Relaxed structures from a DFT study of interstitial Co at the coherent twin boundary on (111) in Ge (Fd-3m)

They can include metastable forms and reference structures, such as a clean host or a free molecule. Learned potentials proposed many of the starting structures, and made any amorphous part.

A guest at one site (CoGe240, charge +1, net moment 2 μB), relaxed in r2SCAN:
241
Lattice="12.042 -6.9525 0 0 13.9049 0 0 0 32.7976" pbc="T T T"
Ge 10.029 -3.477 2.433
Ge 4.013 -0.003 2.438
Ge 8.029 -0.001 2.435
Ge 12.04 -0.004 2.434
Ge 2.005 3.474 2.438
Ge 6.019 3.473 2.438
Ge 10.033 3.473 2.436
Ge 4.014 6.949 2.435
Ge 12.041 6.949 2.437
Ge 8.024 6.95 2.434
Ge 2.004 10.424 2.435
Ge 6.018 10.427 2.434
Ge 12.036 -4.636 3.245
Ge 6.023 -1.159 3.248
Ge 12.04 2.313 3.249
Ge 10.032 5.792 3.247
Ge 4.013 9.267 3.249
Ge 8.024 9.268 3.25
Ge 10.035 -1.161 3.252
Ge 4.011 2.314 3.254
Ge 8.027 2.316 3.253
Ge 2.007 5.793 3.25
Ge 6.021 5.791 3.253
Ge 2.007 12.742 3.251
Ge 12.016 -4.629 5.7
Ge 6.025 -1.159 5.701
Ge 10.031 -1.16 5.706
Ge 4.013 2.316 5.711
Ge 8.024 2.316 5.707
Ge 12.035 2.306 5.702
Ge 2.008 5.793 5.704
Ge 6.019 5.789 5.707
Ge 10.027 5.789 5.7
Ge 4.01 9.262 5.702
Ge 8.015 9.268 5.703
Ge 2.001 12.73 5.708
Ge 4.023 -2.323 6.515
Ge 8.028 -2.321 6.528
Ge 1.983 1.158 6.49
Ge 6.021 1.155 6.53
Ge 10.029 1.155 6.529
Ge 0.001 4.638 6.523
Ge 4.013 4.635 6.53
Ge 8.026 4.632 6.531
Ge 12.03 4.624 6.515
Ge 2.004 8.109 6.528
Ge 6.014 8.106 6.529
Ge 10.02 8.106 6.521
Ge 4.105 -2.353 8.99
Ge 8.042 -2.323 9.005
Ge 2.092 1.129 8.957
Ge 10.04 1.144 9.005
Ge 6.048 1.164 9.005
Ge 4.032 4.638 9.006
Ge 8.044 4.63 9.009
Ge 12.035 4.608 8.99
Ge 0.035 4.664 9.002
Ge 2.01 8.112 9.006
Ge 6.017 8.094 9.005
Ge 10.001 8.109 8.998
Ge 11.97 -4.592 9.839
Ge 10.044 -1.17 9.839
Ge 6.058 -1.144 9.848
Ge 4.05 2.324 9.835
Ge 8.047 2.315 9.84
Ge 12.038 2.3 9.832
Ge 2.038 5.801 9.848
Ge 6.037 5.785 9.839
Ge 10.047 5.797 9.84
Ge 4.02 9.25 9.84
Ge 8.004 9.269 9.833
Ge 2.062 12.641 9.759
Co 0.998 0.579 11.057
Ge 2.077 -1.198 12.294
Ge 6.044 -1.158 12.3
Ge 10.029 -1.138 12.292
Ge 4.006 2.316 12.293
Ge 8.014 2.327 12.294
Ge 12.014 2.311 12.284
Ge 2.011 5.812 12.3
Ge 6.004 5.797 12.292
Ge 10 5.788 12.298
Ge 4.005 9.281 12.294
Ge 7.993 9.256 12.285
Ge 11.991 -4.534 12.379
Ge 9.947 -3.44 13.137
Ge 4.048 0.003 13.13
Ge 8.032 0.017 13.124
Ge 12.039 0 13.122
Ge 2.018 3.503 13.137
Ge 6.008 3.483 13.12
Ge 10.019 3.474 13.123
Ge 8.002 6.948 13.123
Ge 4.011 6.967 13.123
Ge 1.974 10.401 13.126
Ge 6.008 10.435 13.123
Ge 11.961 6.98 13.169
Ge 6.024 -3.473 15.579
Ge 10.03 -3.469 15.591
Ge 0.029 0.002 15.617
Ge 4.03 0.001 15.587
Ge 8.036 0.006 15.58
Ge 2.017 3.493 15.591
Ge 6.021 3.479 15.577
Ge 10.033 3.479 15.579
Ge 0.003 6.959 15.578
Ge 4.021 6.959 15.579
Ge 8.028 6.953 15.578
Ge 2.009 10.431 15.585
Ge 10.036 -5.792 16.392
Ge 4.017 -2.317 16.398
Ge 8.023 -2.309 16.405
Ge 2.033 1.175 16.403
Ge 6.031 1.164 16.401
Ge 10.039 1.163 16.4
Ge 0 4.642 16.397
Ge 4.023 4.645 16.405
Ge 8.027 4.637 16.397
Ge 2.012 8.111 16.398
Ge 6.025 8.116 16.4
Ge 0 11.579 16.404
Ge 10.038 -5.793 18.852
Ge 4.015 -2.316 18.855
Ge 8.027 -2.313 18.86
Ge 2.013 1.163 18.86
Ge 6.025 1.162 18.857
Ge 10.038 1.162 18.856
Ge 0 4.638 18.854
Ge 4.018 4.64 18.859
Ge 8.028 4.637 18.854
Ge 2.009 8.114 18.855
Ge 6.024 8.114 18.856
Ge 0 11.589 18.86
Ge 8.03 -4.632 19.669
Ge 2.008 -1.157 19.67
Ge 6.019 -1.155 19.672
Ge 10.035 -1.156 19.671
Ge 0.001 2.32 19.668
Ge 4.019 2.322 19.673
Ge 8.03 2.32 19.672
Ge 2.007 5.796 19.67
Ge 6.024 5.797 19.673
Ge 10.034 5.795 19.67
Ge 0.002 9.27 19.673
Ge 4.015 9.271 19.671
Ge 8.031 -4.633 22.123
Ge 2.009 -1.157 22.124
Ge 6.022 -1.157 22.125
Ge 10.037 -1.156 22.124
Ge 0.002 2.319 22.122
Ge 4.017 2.32 22.126
Ge 8.03 2.32 22.125
Ge 2.008 5.796 22.124
Ge 6.024 5.796 22.126
Ge 10.036 5.796 22.124
Ge 0.002 9.272 22.126
Ge 4.016 9.272 22.124
Ge 6.022 -3.475 22.942
Ge 10.036 -3.475 22.942
Ge 0 0.001 22.942
Ge 4.014 0.002 22.944
Ge 8.029 0.001 22.943
Ge 2.008 3.478 22.942
Ge 6.023 3.478 22.944
Ge 10.036 3.478 22.943
Ge 0.001 6.954 22.944
Ge 4.014 6.954 22.943
Ge 8.029 6.954 22.944
Ge 2.008 10.43 22.943
Ge 6.021 -3.476 25.419
Ge 10.035 -3.476 25.419
Ge 0 0 25.419
Ge 4.014 0 25.42
Ge 8.028 0 25.42
Ge 2.007 3.476 25.419
Ge 6.021 3.477 25.42
Ge 10.035 3.477 25.42
Ge 0 6.953 25.42
Ge 4.014 6.953 25.419
Ge 8.028 6.953 25.421
Ge 2.007 10.429 25.42
Ge 8.029 -4.634 26.238
Ge 2.007 -1.158 26.238
Ge 6.022 -1.158 26.238
Ge 10.036 -1.158 26.238
Ge 0.001 2.318 26.238
Ge 4.015 2.318 26.238
Ge 8.029 2.318 26.239
Ge 2.008 5.794 26.238
Ge 6.022 5.795 26.238
Ge 10.036 5.794 26.239
Ge 0.001 9.271 26.238
Ge 4.015 9.271 26.238
Ge 8.027 -4.636 28.692
Ge 6.02 -1.16 28.691
Ge 10.034 -1.16 28.691
Ge -0.001 2.316 28.691
Ge 4.013 2.317 28.692
Ge 8.027 2.316 28.692
Ge 2.006 5.793 28.692
Ge 6.02 5.793 28.692
Ge 10.034 5.793 28.692
Ge -0.001 9.269 28.692
Ge 4.013 9.269 28.691
Ge 2.006 12.746 28.692
Ge 10.035 -5.795 29.506
Ge 4.013 -2.318 29.506
Ge 8.027 -2.318 29.505
Ge 2.007 1.158 29.506
Ge 6.021 1.158 29.506
Ge 10.035 1.158 29.505
Ge 0 4.634 29.506
Ge 4.014 4.634 29.506
Ge 8.027 4.634 29.506
Ge 2.007 8.111 29.506
Ge 6.021 8.111 29.505
Ge 0 11.587 29.506
Ge 8.026 -2.318 31.961
Ge 12.04 -2.32 31.962
Ge 2.006 1.157 31.962
Ge 6.02 1.157 31.963
Ge 10.034 1.157 31.961
Ge 4.012 4.633 31.962
Ge 8.026 4.633 31.963
Ge 12.04 4.633 31.962
Ge 2.006 8.109 31.962
Ge 6.019 8.11 31.961
Ge 10.034 8.109 31.962
Ge 4.012 11.586 31.962
Ge 10.033 -3.477 32.775
Ge 4.013 -0.001 32.778
Ge 8.028 -0.001 32.777
Ge 2.006 3.475 32.778
Ge 6.019 3.474 32.779
Ge 10.034 3.475 32.777
Ge -0.001 6.95 32.776
Ge 4.014 6.951 32.777
Ge 8.027 6.951 32.776
Ge 2.006 10.427 32.777
Ge 6.02 10.428 32.776
Ge 0 13.903 32.778
